Simulation summary

substitutional F at the O site in a-InGaZnO with In:Ga:Zn = 3:2:1, at an O site originally bonded to Ga at 1.84 Å, In at 2.08 Å, In at 2.11 Å
functional: HSE06 (relaxed in HSE06)
remark: a learned potential made the glass; not checked against measurements; one site in one model
ΔE_rxn of O vacancy filling (½F2 reference, charge 0 → +1, EF = EC, negative when favored): -4.51 eV
ΔE_rxn of O vacancy filling (½F2 reference, charge +2 → +1, EF = EC, negative when favored): -3.90 eV

alpha-alumina, Cu_{Al}, charge -1, spin 1/2, about C1 symmetry, nucleus: Cu with 6 O at 1.92 to 2.16 Å, part of the defect and with the most spin
functional: hybrid DFT (HSE06)
N↑ − N↓ in the atom's Voronoi cell: 0.783 electrons
s-orbital spin population in the atom's PAW sphere: 0.007 electrons
atomic d spin population ρd (PAW sphere): 0.783 electrons

the gas-phase reaction CH3NHCN → CH2NCN + H2
functional: RPBE//PBE0-D3(BJ)
remark: not checked against measurements
heat of reaction, ΔH, at 298 K: 98.7 kJ/mol

uncovered (111) face of rhodium, C atom (bonded to 3 H and O) of intact adsorbed SiMe3(OMe), coverage 1.01 per nm²
functional: PBEsol ΔSCF on r2SCAN+rVV10 geometries
remark: its lab check passed, but had no case like this
C 1s binding energy (referenced to the Fermi level, calibrated to one measured line): 285.76 eV

polar orthorhombic (Pca21) Hf0.5Zr0.5O2 with Mn on 6.25% of the cation sites and compensating vacancies on 3.12% of the O sites, stress-free, one quasi-random Hf15Zr15Mn2O62 cell
functional: DFT-PBEsol
remark: not checked against measurements
calculated bandgap (counting any defect levels): 1.40 eV

dissociation of PbF2 into PbF and F in the gas phase
functional: r2SCAN-D4//ωB97X-D3(BJ)
remark: not checked against measurements
BDE(0 K): 4.49 eV

antipolar orthorhombic (Pbca) HfO2 with Y on 6.25% of the cation sites and compensating vacancies on 1.56% of the O sites, with the dopants filling adjacent cation planes in turn, normal to the polar phase's b axis, stress-free, Hf30Y2O63 cell
functional: DFT-PBEsol
shortest edge length of the pseudo-cubic unit cell: 5.008 Å
bpc (apc ≤ bpc ≤ cpc): 5.072 Å
largest pseudocubic lattice parameter: 5.232 Å

wurtzite-type AlN with calcium substituted on 16.7% and silicon on 16.7% of the cation sites, stress-free, one quasi-random Al32Ca8Si8N48 cell
functional: hybrid DFT (HSE06)
remark: the same calculation in r2SCAN+rVV10 missed its lab check
high-frequency dielectric constant perpendicular to the c axis: 4.35
high-frequency dielectric constant parallel to the c axis: 4.46

the third intermediate in the aqueous cleavage of the Ge-Si bond of GeHF2-SiH3 (a cluster model of SiGe) by F⁻, 3 further explicit waters, etchant at 1 mol/L, associative path; at this point: with the bond broken and a new group on the center
functional: ωB97M-V/SMD//B3LYP-D4
intrinsic atomic orbital (IAO) charge on the Ge center: 1.62 e
q_IAO(leaving Si): -0.26 e
Wiberg bond index of the newly formed Ge–O bond: 0.42

gaseous RuCpH(CO), name: carbonyl(cyclopentadienyl)hydridoruthenium
functional: ωB97M-V//ωB97X-D3(BJ)
Ru(4d) character of the attached electron's orbital at the anion's equilibrium geometry: 54 %
C(2p) character of the attached electron's orbital at the anion's equilibrium geometry: 30 %
Ru(5s) character of the attached electron's orbital at the anion's equilibrium geometry: 8 %
r_rms of the extra electron's orbital in the relaxed anion: 1.8 Å

4H-silicon carbide, Na_{Si}, on the 2a site with 4 C neighbours at a mean 1.88 Å
functional: hybrid DFT (HSE06)
spectral width of the emission at T = 300 K (e⁻ capture, initial q = 0): 0.40 eV

clean (111) facet of Cu, reaction AlMe3 → C3H8Al* + H* (by C-H scission; AlMe3 = trimethylaluminium) at a full inhibitor layer of acetic acid (bound by AcOH → C2H3O2* + ½ H2; 6.7 per nm²), less one molecule per cell,, 1.48 nm² cell, gas at 10 Pa
functional: transition-state theory on r2SCAN+rVV10
remark: not checked against measurements; the inhibitors move aside, over an unknown barrier; with estimated vibrations
log10 of the prefactor of the reaction from the adsorbed state in s⁻¹ at 250 °C: 12.9
log10 of the rate constant from the adsorbed state in s⁻¹ at 250 °C: -1.2

the reaction Ru(cyclo[CCHCHCHCH])(C2H5)(CO)2* → Ru(C2H5)(CO)2* + cyclo[CCHCHCHCH]* on Ru(0001)
functional: harmonic transition-state theory on RPBE//rev-vdW-DF2
base-10 logarithm of the per-site reverse rate constant in s⁻¹ at 300 °C and unit coverages: 3.8

Nb3Sb (Pm-3n), r2SCAN structure
functional: r2SCAN + SOC + Boltzmann transport with a constant mean free path
remark: the same calculation in r2SCAN missed its lab check; the mean Hall coefficient's sign depends on the scattering that is assumed
ordinary low-field Hall coefficient RH at 295 K (negative for electrons): 5.35 ×10⁻¹⁰ m³/C

low-density a-InGaZnO4 (ρ = 5.24 g/cm³), In atom (bonded to 5 O; 2.57 Å from the defect) at interstitial H (charge +1; as a hydroxyl; nearest metals Zn at 2.4 Å, In at 2.6 Å, Zn at 2.6 Å, Zn at 2.8 Å and In at 2.9 Å)
functional: HSE06 on r2SCAN geometries
remark: such values missed their lab check, which had only other elements; a learned potential made the glass
¹¹⁵In quadrupole coupling C_Q (eQV_zz/h): 260 MHz

CuAu-ordered GaAlAs2 (P-4m2), O on As's site, an ordered alloy
functional: G0W0 from r2SCAN + r2SCAN relaxation energies
remark: not converged with the cell's size; not checked against measurements
(+/-) transition level above the valence band: 1.20 eV

dipolar dissociation (DD) channel e⁻ + AsOI → I⁻ + [AsO]⁺ + e⁻ (gas phase)
functional: CCSD(T)//ωB97X-D3(BJ)
remark: not checked against measurements
thermochemical threshold Eth(0 K): 7.43 eV

one Cl atom on free-standing monovacancy (V_C) graphene
functional: r2SCAN+rVV10
remark: r2SCAN+rVV10 missed the one such barrier measured; the atom probably desorbs more easily than it passes
energy barrier from its landing spot through the sheet to the opposite side: 4.04 eV

one Zr atom on free-standing monolayer 1T-SnS2 with one S vacancy in the upper face
functional: HSE06+rVV10 on r2SCAN+rVV10 geometries
remark: the same calculation in r2SCAN+rVV10 missed its lab check; a lower state that displaces an atom of the sheet isn't counted
adsorption energy at the most stable site, relative to the isolated atom (positive = bound): 9.16 eV
lowest-energy-site energy with respect to an adatom on the pristine monolayer: -3.00 eV

α-cristobalite SiO2(101) with 4.9 Si-H per nm², etch step (*O)3SiH + HCl(g) → (*O)2SiHCl + *OH (HCl breaking the Si-O back bond), 1.63 nm² cell
functional: r2SCAN+rVV10
remark: charges from the smooth valence density
Bader charge of the reacting Si atom at the transition state: 3.02 e
Bader charge of the reacting O atom at the transition state: -1.56 e
Bader charge of the reacting Cl atom at the transition state: -0.74 e
Bader charge of the reacting H atom at the transition state: 0.70 e

aluminum (#225), fluorine diffusing interstitially
functional: r2SCAN+rVV10 on rescaled r2SCAN geometries
remark: not checked against measurements
migration energy for three-dimensional diffusion excluding zero-point energy: 0.59 eV
ZPE-corrected 3D migration barrier (ZPE from r2SCAN): 0.59 eV

an isolated pair of neutral Mn and Hf atoms, lowest electronic state found, head-on collision, by centre-of-mass energy
functional: scalar-relativistic Hartree-Fock
remark: not checked against measurements
distance of closest approach at 300 eV: 0.837 Å
distance of closest approach at 1000 eV: 0.629 Å
distance of closest approach at 3000 eV: 0.4542 Å

diffusion of the Cu self-interstitial along the coincidence interface of Al-terminated θ-CuAl2(001) with two sheets of graphene, matched at 3:20 surface cells, rotated by 15°, graphene strained by 3.5% and -0.4%
functional: RPBE+D4
remark: the same calculation in r2SCAN missed its lab check; an idealized interface; its dispersion energy is unsure
Em along [010]: 0.45 eV
Em along [-100]: 0.45 eV
lowest-direction migration energy relative to bulk: -0.23 eV
migration barrier in the easiest direction minus the bulk's, plus the segregation energy: -0.90 eV

dissociation of AlCl2(NC4H8) into AlCl(NC4H8) and Cl in the gas phase, ligand: pyrrolidino
functional: CCSD(T)//ωB97X-D3(BJ)
remark: not checked against measurements
BDE(0 K): 5.11 eV

β-Si3N4 (0001) surface with NH2 and NH densities of 6.0 and 6.0 nm⁻², respectively, reaction N-MoCl4* + NH3 → N-MoCl3(NH2)* + HCl (co-reactant's ligand exchange; following N-H* + MoCl5 → N-MoCl4* + HCl; the grafted Mo is bonded to one N of the surface; one surface proton has also moved), 1.50 nm² cell
functional: r2SCAN+rVV10
ΔE_ZPE of the intrinsic activation barrier (adsorbed state → TS): -0.16 eV
zero-point vibrational contribution to the energy of the activated complex, relative to the separated reactants: -0.04 eV
ZPE contribution to the adsorption energy of the precursor state before reaction: 0.12 eV

the gas-phase ion-pair formation e⁻ + ScH2 → ScH⁺ + H⁻ + e⁻
functional: ωB97M-V//ωB97X-D3(BJ)
remark: not checked against measurements
thermochemical threshold Eth(0 K): 8.19 eV

gas-phase dissociation Au(CNMe)⁺ → Au⁺ + CNMe, CNMe: methyl isocyanide
functional: ωB97M-V//ωB97X-D3(BJ)
remark: not checked against measurements; unsure, as CCSD(T) disagrees
energy change on dissociation at 0 K: 3.57 eV

monoclinic (P21/c) ZrO2 with La on 6.25% of the cation sites, Ce on 3.12% of the cation sites and compensating vacancies on 1.56% of the O sites, stress-free, one quasi-random Zr29La2CeO63 cell
functional: DFT (r2SCAN)
tr(ε^S)/3 (static, relative): 22.0
minimum principal static dielectric constant (clamped, constant strain): 18.4
intermediate principal static κ at fixed strain: 23.0
highest principal static relative permittivity at constant strain: 24.4

gas-phase dissociation Si(nPr)F3 → Si(nPr)F2 + F
functional: B2GP-PLYP-D3(BJ)//ωB97X-D3(BJ)
remark: not checked against measurements
BDE(0 K): 6.99 eV

loss of one O atom from adsorbed RuO4 to the surface, forming RuO3* and O*, on Al-terminated RuAl(100)
functional: harmonic transition-state theory on rev-vdW-DF2
remark: this method missed its lab check on barriers; the surface itself rearranges; the barrier may be too low, as DFT didn't follow the whole path
log10(k1/s⁻¹), forward step, T = 200 °C: 5.5
log10(k1/s⁻¹), forward step, T = 300 °C: 6.9
log10(k1/s⁻¹), forward step, T = 400 °C: 7.9

AlN(0001) with NH2 (θ = 0.75) and NH3 (θ = 0.25) coadsorbed on separate surface Al atoms, etch step *Al + *NH2 + HCl(g) + H2O(g) → *Al-Cl + H2O(g) + NH3(g) (HCl turning NH2 into NH3, with H2O as the proton's relay), 1.00 nm² cell
functional: rev-vdW-DF2//r2SCAN+rVV10
remark: not checked against measurements; the polar slab has an unscreened field
E_coads of both molecules before reaction (negative if bound): -0.82 eV
energy of the separated products relative to the separated reactants: -1.05 eV
energy of reaction from the isolated reactants to the adsorbed products, without desorption: -1.67 eV
total desorption energy of both volatile products: 0.62 eV

zircon-type hafnium silicate, (B_{Si}–H_{i}) defect complex, in its lowest form at each charge
functional: DFT (r2SCAN)
remark: not checked against measurements
lowest eigenvalue of the elastic dipole tensor in charge state 0 (positive for lattice expansion): -9.7 eV
intermediate eigenvalue of the elastic dipole tensor in charge state 0 (positive for lattice expansion): -6.3 eV
highest principal component of the elastic dipole tensor, P_max (charge state 0, positive for expansion of the host): 3.4 eV